formula  space group  functional  computed minimum direct energy gap [eV]  computed fundamental gap including spin–orbit effects [eV]
Sr2O(O3)  Cm  HSE06  4.86  4.69